DFT results

1. ZrYBa2O6 (space group C2/m), neutral zirconium on the barium site (Zr(Ba)), 30-atom cell, μi = μi(pure element): MACE-MPA-0 (machine-learned potential) formation energy -4.90 eV
2. MgCsBr3 (space group P63/mmc), neutral magnesium vacancy (V(Mg)), 30-atom cell, μi = μi(pure element): r²SCAN formation energy 7.13 eV
3. RuNi2CaO6 (space group R3), neutral nickel vacancy (V(Ni)) (site 2 of 2), 40-atom cell, μi = μi(pure element): r²SCAN formation energy 2.00 eV
4. Ga3PdRh2Sc3 (space group P31m), neutral scandium on the gallium site (Sc(Ga)), 27-atom cell, μi = μi(pure element): r²SCAN formation energy 0.31 eV
5. FeHfB4 (space group Cmmm), neutral interstitial carbon atom (C(i)), 24-atom cell, μi = μi(pure element): HSE (remark: doubtful: it includes the strain energy of another functional's geometry) formation energy 5.37 eV
6. VTiC (space group I-4m2), neutral carbon vacancy (Vac(C)) (next to 4 Ti and 2 V), 30-atom cell, μi = μi(pure element): GGA-PBEsol formation energy 2.35 eV
7. Al7Ag (space group R-3m), neutral aluminum vacancy (V(Al)) (site 2 of 4), Ag-rich limit, 32-atom supercell: r²SCAN formation energy 0.88 eV
8. InGaSTe, neutral Te vacancy in a sheet, 36-atom cell, from the pure elements: HSE formation energy 2.61 eV
9. Pd9TiY2 (space group P4/mmm), neutral palladium vacancy (V(Pd)) (site 2 of 4), 24-atom cell, μi = μi(pure element): PET-OMat-S (machine-learned potential) formation energy 1.50 eV
10. Cu4AgF8 (space group C2/m), neutral fluorine vacancy (V(F)) (site 1 of 3), 26-atom cell, μi = μi(pure element): GGA-PBEsol formation energy 2.72 eV
11. SnPt6Mg (space group P4/mmm), neutral platinum on the tin site (Pt(Sn)), 32-atom cell, μi = μi(pure element): mBEEF (remark: doubtful: it includes the strain energy of another functional's geometry) formation energy 2.59 eV
12. La3CrAlS7 (space group P63), neutral S vacancy (site 3 of 3), 24-atom cell, from the pure elements: r2SCAN+rVV10 (remark: doubtful: the cells may differ in a second way, such as a distortion that only some of them made, so their differences needn't come from the stated change) formation energy 4.02 eV
13. Ta2WMo2S10, neutral S vacancy (next to 3 Mo) in a sheet, 30-atom cell, from the pure elements: GGA-PBEsol formation energy 2.95 eV
14. BiIn (space group I4/m), neutral bismuth vacancy (V(Bi)), In-rich limit, 24-atom supercell: r²SCAN formation energy 0.59 eV
15. Cd5Zn3Se8 (space group Cm), neutral Cd-on-Zn antisite (site 1 of 3), 32-atom cell, from the pure elements: r2SCAN+D4 formation energy 0.05 eV
16. Pt2S2SeTe (space group Cm), neutral selenium vacancy (V(Se)) (site 1 of 2), 36-atom cell, μi = μi(pure element): LDA (remark: doubtful: it includes the strain energy of another functional's geometry) formation energy 1.97 eV
17. Bi2PbPo4 (space group R-3m), neutral lead on the bismuth site (Pb(Bi)), 28-atom cell, μi = μi(pure element): rVV10 formation energy 0.10 eV
18. UK2O4 (space group I4/mmm), neutral oxygen vacancy (V(O)) (2-fold site), 35-atom cell, μi = μi(pure element): GGA-PBEsol formation energy 4.77 eV
19. PtInF6 (space group P-1), neutral Pt vacancy, 32-atom cell, from the pure elements: r²SCAN (remark: doubtful) formation energy -0.26 eV
20. NpAs2 (space group P4/nmm), neutral native arsenic interstitial (As(i)), Np-rich limit, 24-atom supercell: LDA (remark: doubtful: it includes the strain energy of another functional's geometry) formation energy 2.79 eV
21. AlNi2Mg (space group Fm-3m), neutral nickel on the aluminum site (Ni(Al)), 32-atom cell, μi = μi(pure element): LDA (remark: doubtful: it includes the strain energy of another functional's geometry) formation energy 1.73 eV
22. AlSeAt (space group C2/m), neutral At vacancy, 36-atom cell, from the pure elements: r2SCAN+D3(BJ) (remark: doubtful: it includes the strain energy of another functional's geometry) formation energy 2.41 eV
23. In9La2Ca (space group P4/mmm), neutral lanthanum vacancy (V(La)), 24-atom cell, μi = μi(pure element): r2SCAN+SOC (remark: doubtful: it includes the strain energy of another functional's geometry) formation energy 3.06 eV
24. AgNi3La2Si4 (space group P-4m2), neutral native silver interstitial (Ag(i)), 30-atom cell, μi = μi(pure element): GGA-PBEsol formation energy 2.03 eV
25. CdK2Cs2P2 (space group R-3m), neutral potassium on the cesium site (K(Cs)), 49-atom cell, μi = μi(pure element): GGA-PBEsol formation energy 0.08 eV
26. GaZn2CuSe4 (space group R3m), neutral zinc vacancy (V(Zn)) (site 1 of 2), 32-atom cell, μi = μi(pure element): PET-MAD-S 1.6 (machine-learned potential) formation energy 2.08 eV
27. La5Si2Te (space group Fmmm), neutral lanthanum vacancy (V(La)) (site 2 of 3), 32-atom cell, μi = μi(pure element): SCAN+rVV10 (remark: doubtful: it includes the strain energy of another functional's geometry) formation energy 1.01 eV
28. MnSb4Se7 (space group C2/m), neutral interstitial copper atom (Cu(i)), 36-atom cell, μi = μi(pure element): r2SCAN+rVV10 (remark: not the ground state; doubtful: it includes the strain energy of another functional's geometry) formation energy 0.71 eV
29. ZrSb (space group Cmcm), neutral Sb vacancy (9-fold site), 36-atom cell, Sb-rich: r2SCAN+D3(BJ)-ATM (remark: doubtful: it includes the strain energy of another functional's geometry) formation energy 3.15 eV
30. FeCuBi2O6 (space group R3), neutral O vacancy (3-fold site), 40-atom cell, from the pure elements: r²SCAN (remark: not the ground state; doubtful) formation energy 1.42 eV
31. Hg2Zn4SeTe5 (space group P3m1), neutral Te vacancy (site 2 of 5), 48-atom cell, from the pure elements: SevenNet-0 (machine-learned potential) formation energy 1.15 eV
32. MnCrMg6O8 (space group P4/mmm), neutral oxygen vacancy (V(O)) (next to 4 Mg and 2 Mn), 32-atom cell, μi = μi(pure element): LDA (remark: doubtful: it includes the strain energy of another functional's geometry) formation energy 3.04 eV